Cu2RuSc3 in P4/mmm / r2SCAN meta-GGA / absorption of a small sphere in water (400 to 700 nm) 21 μm²/μm³ / absorption of a small sphere in water (700 to 1350 nm) 7.9 μm²/μm³
Sc10Ge6C in P-31m / r2SCAN meta-GGA / absorption of a small sphere in water (400 to 700 nm) 14 μm²/μm³ / absorption of a small sphere in water (700 to 1350 nm) 5.1 μm²/μm³